{"compound": "Ba₂PtGa₅", "space_group": "Cmcm, #63", "method": "DFT-r2SCAN", "zz component of the Pt electric-field-gradient tensor in its principal axis system [×10²¹ V/m²]": 40.4, "η of the EFG at Pt": 0.22}
{"compound": "NdPtGe₂", "space_group": "Immm, #71", "method": "DFT-r2SCAN", "zz component of the Pt electric-field-gradient tensor in its principal axis system [×10²¹ V/m²]": 8.12, "η of the EFG at Pt": 0.88}
{"compound": "Y₃Ni₈Ir", "space_group": "R-3m, #166", "method": "DFT-r2SCAN", "zz component of the Ir electric-field-gradient tensor in its principal axis system [×10²¹ V/m²]": -25.6, "η of the EFG at Ir": 0.00, "abs(CQ) for Ir [MHz]": 505, "Ir NQR frequency ν_NQR (highest line) [MHz]": 252}
{"compound": "CaPdAuGe2", "space_group": "I-4m2", "method": "DFT-r2SCAN", "zz component of the Au electric-field-gradient tensor in its principal axis system [×10²¹ V/m²]": 3.63, "η of the EFG at Au": 0.00, "abs(CQ) for Au [MHz]": 48.0, "Au NQR frequency ν_NQR (highest line) [MHz]": 24.0}
{"compound": "NiRhPtZn", "space_group": "I-4m2, #119", "method": "DFT-r2SCAN", "zz component of the Pt electric-field-gradient tensor in its principal axis system [×10²¹ V/m²]": 11.2, "η of the EFG at Pt": 0.00}
{"compound": "Ba₈IrPd₃", "space_group": "C222, #21", "method": "DFT-r2SCAN", "zz component of the Ir electric-field-gradient tensor in its principal axis system [×10²¹ V/m²]": 2.32, "η of the EFG at Ir": 0.15, "abs(CQ) for Ir [MHz]": 45.8, "Ir NQR frequency ν_NQR (highest line) [MHz]": 23.0}
{"compound": "Ca₄RhPt", "space_group": "C2/c, #15", "method": "DFT-r2SCAN", "zz component of the Pt electric-field-gradient tensor in its principal axis system [×10²¹ V/m²]": 9.20, "η of the EFG at Pt": 0.60}
{"compound": "BaAu₄Zn₂", "space_group": "I4/mmm, #139", "method": "DFT-r2SCAN", "zz component of the Au electric-field-gradient tensor in its principal axis system [×10²¹ V/m²]": 15.6, "η of the EFG at Au": 0.43}
{"compound": "Mg3Ag3AuZn2", "space_group": "P-62m", "method": "DFT-r2SCAN", "zz component of the Au electric-field-gradient tensor in its principal axis system [×10²¹ V/m²]": 7.14, "η of the EFG at Au": 0.00, "abs(CQ) for Au [MHz]": 94.4, "Au NQR frequency ν_NQR (highest line) [MHz]": 47.2}
{"compound": "MoFeNiPt", "space_group": "I-4m2, #119", "method": "DFT-r2SCAN", "zz component of the Mo electric-field-gradient tensor in its principal axis system [×10²¹ V/m²]": 2.90, "abs(CQ) for Mo [MHz]": 1.54, "Mo NQR frequency ν_NQR (highest line) [MHz]": 0.463}
{"compound": "Ag5Au2Te4", "space_group": "C2/m", "method": "r²SCAN+rVV10", "zz component of the Au electric-field-gradient tensor in its principal axis system [×10²¹ V/m²]": 26.6, "η of the EFG at Au": 0.08, "abs(CQ) for Au [MHz]": 352, "Au NQR frequency ν_NQR (highest line) [MHz]": 176}
{"compound": "HfZr₂Ir₂PdAl₃", "space_group": "Amm2, #38", "method": "DFT-r2SCAN", "zz component of the Ir electric-field-gradient tensor in its principal axis system [×10²¹ V/m²]": 44.3, "η of the EFG at Ir": 0.02, "abs(CQ) for Ir [MHz]": 874, "Ir NQR frequency ν_NQR (highest line) [MHz]": 437}
{"compound": "TiCoPt", "space_group": "Cmcm, #63", "method": "DFT-r2SCAN", "zz component of the Pt electric-field-gradient tensor in its principal axis system [×10²¹ V/m²]": -13.8, "η of the EFG at Pt": 0.83}
{"compound": "CaLa₃Ir₂", "space_group": "Ibam, #72", "method": "DFT-r2SCAN", "zz component of the Ir electric-field-gradient tensor in its principal axis system [×10²¹ V/m²]": 8.58, "η of the EFG at Ir": 0.47}
{"compound": "SrGaOsO5", "space_group": "C2/c", "method": "DFT-r2SCAN", "zz component of the Os electric-field-gradient tensor in its principal axis system [×10²¹ V/m²]": -12.0, "η of the EFG at Os": 0.39, "abs(CQ) for Os [MHz]": 249, "Os NQR frequency ν_NQR (highest line) [MHz]": 128}
{"compound": "Sc6AuSb2", "space_group": "P-62m", "method": "DFT-r2SCAN", "zz component of the Au electric-field-gradient tensor in its principal axis system [×10²¹ V/m²]": 11.8, "η of the EFG at Au": 0.00, "abs(CQ) for Au [MHz]": 156, "Au NQR frequency ν_NQR (highest line) [MHz]": 78.2, "zz component of the Sb electric-field-gradient tensor in its principal axis system [×10²¹ V/m²]": 0.57}
{"compound": "La₆AuZn", "space_group": "I4/mmm, #139", "method": "DFT-r2SCAN", "zz component of the Au electric-field-gradient tensor in its principal axis system [×10²¹ V/m²]": -8.60, "η of the EFG at Au": 0.00, "abs(CQ) for Au [MHz]": 114, "Au NQR frequency ν_NQR (highest line) [MHz]": 56.9, "zz component of the Zn electric-field-gradient tensor in its principal axis system [×10²¹ V/m²]": -2.72, "abs(CQ) for Zn [MHz]": 8.03}
{"compound": "Y₄Fe₃IrSi₄", "space_group": "P-4m2, #115", "method": "DFT-r2SCAN", "zz component of the Ir electric-field-gradient tensor in its principal axis system [×10²¹ V/m²]": 10.5, "η of the EFG at Ir": 0.35, "abs(CQ) for Ir [MHz]": 208, "Ir NQR frequency ν_NQR (highest line) [MHz]": 106}
{"compound": "La₃RhIr", "space_group": "C2/m, #12", "method": "DFT-r2SCAN", "zz component of the Ir electric-field-gradient tensor in its principal axis system [×10²¹ V/m²]": -14.7, "η of the EFG at Ir": 0.16, "abs(CQ) for Ir [MHz]": 290, "Ir NQR frequency ν_NQR (highest line) [MHz]": 146}
{"compound": "Ta₄Nb₃Au", "space_group": "Pmmm, #47", "method": "DFT-r2SCAN", "zz component of the Au electric-field-gradient tensor in its principal axis system [×10²¹ V/m²]": 15.9, "η of the EFG at Au": 0.39, "abs(CQ) for Au [MHz]": 211, "Au NQR frequency ν_NQR (highest line) [MHz]": 108}
{"compound": "Zr5Ir3", "space_group": "P63/mcm", "method": "DFT-r2SCAN", "zz component of the Ir electric-field-gradient tensor in its principal axis system [×10²¹ V/m²]": 2.14, "η of the EFG at Ir": 0.09, "abs(CQ) for Ir [MHz]": 42.3, "Ir NQR frequency ν_NQR (highest line) [MHz]": 21.2}
{"compound": "K₂NaHgF₆", "space_group": "P2₁/c, #14", "method": "DFT-r2SCAN", "zz component of the Hg electric-field-gradient tensor in its principal axis system [×10²¹ V/m²]": -22.3, "η of the EFG at Hg": 0.30, "abs(CQ) for Hg [MHz]": 209, "Hg NQR frequency ν_NQR (highest line) [MHz]": 106}
{"compound": "Ta2PtC", "space_group": "R-3m", "method": "DFT-r2SCAN", "zz component of the Ta electric-field-gradient tensor in its principal axis system [×10²¹ V/m²]": 1.68, "abs(CQ) for Ta [MHz]": 129, "Ta NQR frequency ν_NQR (highest line) [MHz]": 27.6, "zz component of the Pt electric-field-gradient tensor in its principal axis system [×10²¹ V/m²]": -19.9, "η of the EFG at Pt": 0.00}
{"compound": "C₁₄H₁₀Br₂HgN₄S₂", "space_group": "C2/c, #15", "method": "r²SCAN+rVV10", "zz component of the Hg electric-field-gradient tensor in its principal axis system [×10²¹ V/m²]": -26.9, "η of the EFG at Hg": 0.10, "abs(CQ) for Hg [MHz]": 251, "Hg NQR frequency ν_NQR (highest line) [MHz]": 126}
{"compound": "Ba8IrPt2Au", "space_group": "Cmmm", "method": "DFT-r2SCAN", "zz component of the Au electric-field-gradient tensor in its principal axis system [×10²¹ V/m²]": 11.6, "η of the EFG at Au": 0.48, "abs(CQ) for Au [MHz]": 153, "Au NQR frequency ν_NQR (highest line) [MHz]": 79.5}
{"compound": "MgIr₂In₄", "space_group": "R-3m, #166", "method": "DFT-r2SCAN", "zz component of the Ir electric-field-gradient tensor in its principal axis system [×10²¹ V/m²]": 2.15, "η of the EFG at Ir": 0.00}
{"compound": "Pt₂RhSn", "space_group": "P4/mmm, #123", "method": "DFT-r2SCAN", "zz component of the Pt electric-field-gradient tensor in its principal axis system [×10²¹ V/m²]": -15.2, "η of the EFG at Pt": 0.03}
{"compound": "Mg₅Ag₆Au", "space_group": "Immm, #71", "method": "DFT-r2SCAN", "zz component of the Au electric-field-gradient tensor in its principal axis system [×10²¹ V/m²]": 2.52, "η of the EFG at Au": 0.44, "abs(CQ) for Au [MHz]": 33.3, "Au NQR frequency ν_NQR (highest line) [MHz]": 17.2}
{"compound": "NiPt₃", "space_group": "Pmm2, #25", "method": "DFT-r2SCAN", "zz component of the Ni electric-field-gradient tensor in its principal axis system [×10²¹ V/m²]": 0.44, "η of the EFG at Ni": 0.32, "abs(CQ) for Ni [MHz]": 1.71, "Ni NQR frequency ν_NQR (highest line) [MHz]": 0.870}
{"compound": "CuAuSi2", "space_group": "P2/m", "method": "DFT-r2SCAN", "zz component of the Au electric-field-gradient tensor in its principal axis system [×10²¹ V/m²]": 46.2, "η of the EFG at Au": 0.13}
{"compound": "LaAuSnS", "space_group": "R-3m, #166", "method": "r²SCAN+rVV10", "zz component of the Au electric-field-gradient tensor in its principal axis system [×10²¹ V/m²]": 5.74, "η of the EFG at Au": 0.00}
{"compound": "CePt₄In", "space_group": "F-43m, #216", "method": "DFT-r2SCAN", "zz component of the Pt electric-field-gradient tensor in its principal axis system [×10²¹ V/m²]": -26.7, "η of the EFG at Pt": 0.00}